Computed values

* ordered Ta₀.₅Nb₀.₅Sb (Cm): DFT (PBEsol) heat of formation -0.1 eV atom⁻¹
* Li2AuBi (Fm-3m): PET-OMat-S (machine-learned potential) heat of formation -0.4 eV atom⁻¹